{"compound": "gaseous Al(iPr-amd)I2", "system": "10 Pa in 100 Pa of N2, iPr-amd: N,N'-diisopropylacetamidinate", "method": "unimolecular rate theory on PBE0-D3(BJ)", "remark": "the same calculation in ωB97M-V missed its lab check on main-group rates", "log10 of an upper bound on the total one-step unimolecular decomposition rate in s⁻¹ (100 °C)": -21.8, "log10 of an upper bound on the total one-step unimolecular decomposition rate in s⁻¹ (200 °C)": -14.0, "log10 of an upper bound on the total one-step unimolecular decomposition rate in s⁻¹ (300 °C)": -8.2, "log10 of an upper bound on the total one-step unimolecular decomposition rate in s⁻¹ (400 °C)": -3.9, "temperature at which an upper bound on the total one-step unimolecular decomposition rate reaches 0.01 s⁻¹ [°C]": 455}
{"compound": "gaseous Rh(Me-amd)(CO)2", "system": "10 Pa in 100 Pa of N2, Me-amd: N,N'-dimethylacetamidinate", "method": "unimolecular rate theory on PBE0-D3(BJ)", "remark": "the same calculation in ωB97M-V missed its lab check on main-group rates", "log10 of an upper bound on the total one-step unimolecular decomposition rate in s⁻¹ (100 °C)": -13.4, "log10 of an upper bound on the total one-step unimolecular decomposition rate in s⁻¹ (200 °C)": -6.7, "log10 of an upper bound on the total one-step unimolecular decomposition rate in s⁻¹ (300 °C)": -2.4, "log10 of an upper bound on the total one-step unimolecular decomposition rate in s⁻¹ (400 °C)": 0.6, "temperature at which an upper bound on the total one-step unimolecular decomposition rate reaches 0.01 s⁻¹ [°C]": 310}
{"compound": "gaseous Mo(PF3)6", "system": "10 Pa in 100 Pa of N2", "method": "unimolecular rate theory on PBE0-D3(BJ)", "remark": "the same calculation in ωB97M-V missed its lab check on main-group rates", "log10 of an upper bound on the total one-step unimolecular decomposition rate in s⁻¹ (100 °C)": -5.6, "log10 of an upper bound on the total one-step unimolecular decomposition rate in s⁻¹ (200 °C)": 0.1, "log10 of an upper bound on the total one-step unimolecular decomposition rate in s⁻¹ (300 °C)": 3.7, "log10 of an upper bound on the total one-step unimolecular decomposition rate in s⁻¹ (400 °C)": 6.2, "temperature at which an upper bound on the total one-step unimolecular decomposition rate reaches 0.01 s⁻¹ [°C]": 160}
{"compound": "gaseous Ru(chd)(CO)3", "system": "10 Pa in 100 Pa of N2, chd: 1,3-cyclohexadiene", "method": "unimolecular rate theory on ωB97M(2)//PBE0-D3(BJ)", "remark": "the same calculation in ωB97M-V missed its lab check on main-group rates; faster routes may be missing", "log10 of an upper bound on the total one-step unimolecular decomposition rate in s⁻¹ (100 °C)": -5.7, "log10 of an upper bound on the total one-step unimolecular decomposition rate in s⁻¹ (200 °C)": -0.6, "log10 of an upper bound on the total one-step unimolecular decomposition rate in s⁻¹ (300 °C)": 2.7, "log10 of an upper bound on the total one-step unimolecular decomposition rate in s⁻¹ (400 °C)": 4.9, "temperature at which an upper bound on the total one-step unimolecular decomposition rate reaches 0.01 s⁻¹ [°C]": 170}